First-principles data

* Si(110) with a single hydrogen atom chemisorbed on each first-layer silicon atom, etch step (*Si)(*SiH)2SiH + CF3(g) → (*Si)(*SiH)2Si• + CHF3(g) (CF3• taking H), A<sub>cell</sub> = 1.25 nm²: r²SCAN+rVV10 (remark: its k-points omit Γ, so the gap may be too wide) slab HOMO energy vs. vacuum before the reaction step -5.31 eV, E<sub>LUMO</sub> (slab, before reaction, vs. vacuum) -3.23 eV, highest occupied energy level of the slab relative to vacuum after the reaction step and removal of any gaseous product -5.07 eV
* In-Ga-Zn oxide (amorphous, 2:2:1 metal atomic ratio), Zn atom (bonded to 4 O; 2.50 Å from the defect) at interstitial H (charge -1; as a hydroxyl; nearest metals Ga at 2.3 Å, In at 2.4 Å, In at 2.4 Å, Zn at 2.5 Å and Ga at 2.5 Å): LAK on r²SCAN geometries (remark: such values missed their lab check; a learned potential made the glass; it may ionize in a larger cell; metals trap two of the electrons, and in HSE06 such forms are almost never as stable as charge +1) electric quadrupole interaction constant C_Q(⁶⁷Zn) 31.2 MHz
* tetragonal ZrO<sub>2</sub>:Sr,Ta (P42/nmc, 3.12% Sr and 6.25% Ta relative to all cations), zero pressure, one Zr<sub>29</sub>Ta<sub>2</sub>SrO<sub>64</sub> SQS: GGA-PBEsol (remark: not checked against measurements) theoretical electronic band gap (counting any defect levels) 3.86 eV
* SiH<sub>2</sub>Cl<sub>2</sub>* → SiH<sub>2</sub>Cl* + Cl* on C49 TiSi<sub>2</sub>(021) (Si-terminated, a < c < b setting): RPBE//rev-vdW-DF2 (remark: not checked against measurements) reaction energy with each species adsorbed separately -0.82 eV
* Sr3Al2Si2 (space group Immm), r2SCAN structure, axes a < b < c: r²SCAN ballistic conductance per unit area across the (001) plane 0.0467 ×10¹⁵ S/m², ballistic conductance per unit area across the (100) plane 0.239 ×10¹⁵ S/m², ballistic conductance per unit area across the (010) plane 0.176 ×10¹⁵ S/m², ballistic conductance per unit area across the (110) plane 0.228 ×10¹⁵ S/m², ballistic conductance per unit area across the (101) plane 0.234 ×10¹⁵ S/m², ballistic conductance per unit area across the (011) plane 0.172 ×10¹⁵ S/m²
* TiN (space group Fm-3m), Co migration by the interstitial mechanism: r²SCAN Bader atomic charge of cobalt in the transition-state configuration 0.07 e, Co magnetic moment at the saddle point 0.0 μB, saddle-point relaxation volume 16.5 Å³, closest Co-N contact in the saddle-point configuration 1.78 Å, closest Co-Ti contact in the saddle-point configuration 1.89 Å
* hydrogen at the Σ5 (210)[001] symmetric tilt grain boundary in fcc copper, 1 solute atom per 0.86 nm²: r²SCAN (remark: not checked against measurements) solute segregation energy at the fracture surface, lowest-energy site of both surfaces, relative to an interstitial site in bulk Cu (negative means attraction to the surface) -0.71 eV
* bare monoclinic HfO2(-111), C atom (bonded to 3 H and C; one of 2 alike) of intact adsorbed iPrOH, coverage 0.76 per nm²: r²SCAN ΔSCF on r²SCAN+rVV10 geometries (remark: its lab check passed, but had no case like this) E<sub>B</sub>(C 1s) (adsorbate-free surface E<sub>vac</sub> = 0, calibrated to one experimental line) 290.36 eV
* amorphous SiO<sub>2</sub> surface with OH at an areal density of 4.1 nm⁻², In atom (bonded to 3 C, and to O of the surface) of intact adsorbed InMe3, adsorbate coverage of 0.69 per nm²: r²SCAN on r²SCAN+rVV10 geometries (remark: one small patch, and a learned potential made the glass; the surface is metastable, as it has a lower form) Bader charge on In in the ground state 1.27 e, QTAIM charge of In in the presence of the core hole, including the hole's charge 1.64 e, Bader electrons gained by the adsorbate upon core-hole creation (overestimates the charge transfer) 0.10
* zinc-blende CdS (space group F-43m), interstitial Ta, with the pure elements as reservoirs: rev-vdW-DF2 with HSE06 band edges (remark: a lower state may be missing; an unsure finite-size correction; not checked against measurements) formation energy (E<sub>F</sub> = E<sub>g</sub>/2) 2.39 eV, stable charge state q at midgap E<sub>F</sub> 3 e
* N on O's site in amorphous Ga2O3, at an O site originally bonded to Ga at 1.90 Å, Ga at 1.90 Å, Ga at 1.98 Å: HISS (remark: a learned potential made the glass; not checked against measurements, and a related check on crystals missed; a single hole may be bound too weakly; one site in one model) (1+/0) charge transition level below the CBM 2.69 eV, (0/1-) charge transition level below the CBM 1.72 eV, (1+/0) charge transition level above the VBM 2.03 eV, (0/1-) charge transition level above the VBM 2.99 eV
* gas-phase bond fission of CrOCl yielding CrO + Cl: CCSD(T)//ωB97X-D3(BJ) (remark: not checked against measurements; some of this molecule's thresholds have a large triples correction) BDE at 0 K 4.50 eV
* the gas-phase dissociative electron attachment e⁻ + OF → O + F⁻: PBE0-D3(BJ)//ωB97X-D3(BJ) (remark: not checked against measurements) reaction threshold energy from thermochemistry at 0 K -0.95 eV
* clean Ru(0001), reaction C6H17N2Si* + H2 → SiMe2(NMe2)2 + H* at a full inhibitor layer of bis(dimethylamino)dimethylsilane (bound by SiMe2(NMe2)2 → SiC6H17N2* + ½ H2; 1.9 per nm²), 1.57 nm² surface unit cell, gas-phase pressure of 10 Pa: transition-state theory on optB88-vdW//r²SCAN+rVV10 (remark: r2SCAN+rVV10 missed its lab check on layers' densities and losses; the reference surface relaxed to a lower form) Arrhenius activation energy of the surface reaction starting from the adsorbed state at 250 °C 0.42 eV, log10[k(250 °C)/s⁻¹] for the adsorbed precursor state reacting 8.0, base-10 logarithm of the reverse rate coefficient in s⁻¹ at 250 °C 5.3, −k<sub>B</sub> d ln k<sub>des</sub>/d(1/T) of the gaseous product at 250 °C 1.04 eV, log10 k<sub>des</sub> (k<sub>des</sub> in s⁻¹) for the gaseous product at 250 °C 11.3, log10 of the reactive uptake coefficient at 250 °C -5.7
* amorphous In-Zn-O with In:Zn = 1:3, O atom (bonded to 4 Zn; 2.89 Å from the defect) at interstitial H (charge -1; as a hydroxyl; nearest metals Zn at 2.3 Å, Zn at 2.5 Å, Zn at 2.6 Å, In at 2.7 Å and Zn at 3.0 Å): LAK on r²SCAN geometries (remark: such values missed their lab check; a learned potential made the glass; it may ionize in a larger cell; metals trap two of the electrons, and in HSE06 such forms are almost never as stable as charge +1) ¹⁷O NMR quadrupolar coupling parameter C_Q 2.39 MHz
* In<sub>2</sub>O<sub>3</sub> in the amorphous phase, In atom (bonded to 6 O; to 5 O without the defect; 2.95 Å from the defect) at interstitial H (charge -1; as a hydroxyl; nearest metals In at 2.7 Å, In at 2.9 Å, In at 2.9 Å, In at 3.0 Å and In at 3.2 Å): HSE06 on r²SCAN geometries (remark: such values missed their lab check, which had only other elements; a learned potential made the glass; the structure isn't a minimum in HSE06; it may ionize in a larger cell; metals trap two of the electrons, and in HSE06 such forms are almost never as stable as charge +1; includes a lasting rearrangement of the glass) ¹¹⁵In nuclear quadrupole coupling constant (C_Q) -133 MHz
* fcc Rh(111) / δ-Ni2Si(010) junction, stacking from bottom to top, 11:2 coincidence cell, strain ≤ 1.7%, close-packed rows rotated by 1° from one crystal to the next: GGA-PBEsol (remark: the same calculation in r2SCAN missed its lab check; an idealized interface) W<sub>ad</sub> of the Rh/Ni<sub>2</sub>Si interface with Rh below 4.44 J/m^2
* Zr (space group P6<sub>3</sub>/mmc), vacancy-mediated migration of Mo, Zr-site substitutional–vacancy pair, vacancy also on the Zr site: RPBE on r²SCAN geometries (remark: not checked against measurements) vacancy–solute binding energy, positive for attraction 0.16 eV
* amorphous InGaZnO<sub>4</sub> quenched at 3 K/ps, Ga atom (neighbours O at 1.82, 1.85 and 1.94 Å; nearest metal Zn at 2.84 Å; 1.83 Å from the defect) with the most spin in its sphere at an O vacancy holding one H (charge 0; as H on metal; the missing O was bonded to 1 In, 1 Ga and 2 Zn; nearest metals Ga at 1.8 Å, Zn at 2.1 Å, In at 2.4 Å, Zn at 2.5 Å and Ga at 3.5 Å): HSE06 on r²SCAN geometries (remark: not checked against measurements; a learned potential made the glass; it may ionize in a larger cell; this method's Ga and In couplings were 30 to 70% too small in two measured radicals; the isotropic part lacks core polarization; this form is never the stable one in HSE06) a<sub>iso</sub> for ⁶⁹Ga 1612 MHz, gallium-69 principal hyperfine value of least magnitude 1545 MHz, ⁶⁹Ga hyperfine principal value (intermediate in magnitude) 1547 MHz, principal value of A(⁶⁹Ga) with the largest magnitude 1744 MHz
* gas-phase dissociation IrCp(N2) → Ir(N2) + Cp: r²SCAN-D4//ωB97X-D3(BJ) (remark: not checked against measurements) BDE at 0 K 3.57 eV
* amorphous Ga-Zn-O with Ga:Zn = 1:1, O atom (bonded to 2 Ga and 1 Zn; 3.38 Å from the defect) at interstitial H (charge +1; as a hydroxyl; nearest metals Ga at 2.4 Å, Ga at 2.5 Å, Ga at 2.5 Å, Zn at 2.6 Å and Zn at 2.7 Å): r²SCAN (remark: such values missed their lab check; a learned potential made the glass) ¹⁷O NMR quadrupolar coupling parameter C_Q -5.05 MHz, quadrupolar asymmetry 0.66
* (11-20) slab in vacuum with 10 cation layers cleaved from bulk wurtzite ZnO (space group P6_3mc), 29 Å² surface cell, 1 H<sub>2</sub>O added to each of the top and bottom faces: r²SCAN on r²SCAN+rVV10 geometries (remark: not checked against measurements) 0 K formation energy E<sub>form</sub> relative to wurtzite bulk (P63mc) and H<sub>2</sub>O(g) 82.4 meV per cation
* gaseous AsF5, name: arsenic pentafluoride: B2GP-PLYP-D3(BJ)//ωB97X-D3(BJ) (remark: the double hybrid and the other functionals disagree; an electronic state is unsure) vertical IP 15.95 eV
* gas-phase dissociative electron attachment e⁻ + SiCl2(OtBu) → SiCl2⁻ + OtBu: ωB97M-V//ωB97X-D3(BJ) (remark: not checked against measurements) reaction threshold energy from thermochemistry at 0 K 1.88 eV